{"compound": "monoclinic ZnHg2CdTe2S2", "space_group": "No. 8", "method": "HSE", "calculated electronic band gap [eV]": 0.69}
{"compound": "cubic IrMo3", "space_group": "No. 223", "system": "P = 7.5 GPa", "method": "GGA-PBEsol", "lowest ω_opt(Γ) (< 0 if imaginary) [cm⁻¹]": 93.22}
{"compound": "hexagonal Zn3S2Te", "space_group": "No. 186", "method": "PBEsol+D3(BJ)", "cell volume per atom [Å^3/atom]": 21.9}
{"compound": "rhombohedral SnCdRbKCl6", "space_group": "No. 146", "method": "GGA-PBEsol", "mean clamped-ion dielectric constant": 3.787, "n_∞ (orientational average)": 1.946}
{"compound": "tetragonal HfZrO4 (HZO)", "space_group": "No. 119", "system": "ε_biax = +0.75% in the (001) plane", "method": "DD-r2SCANH", "calculated minimum vertical band gap [eV]": 6.857}
{"compound": "CsKZrF6", "space_group": "P312", "method": "BEEF-vdW", "cell volume per atom [Å^3/atom]": 24.3}
{"compound": "rhombohedral AlInPSb", "space_group": "No. 160", "system": "-3.6% (0001) biaxial strain, out-of-plane dimension fixed", "method": "SCAN", "calculated electronic band gap [eV]": 0.00}
{"compound": "SrLaYF8", "space_group": "C2", "method": "r²SCAN", "cell volume per atom [Å^3/atom]": 14.2}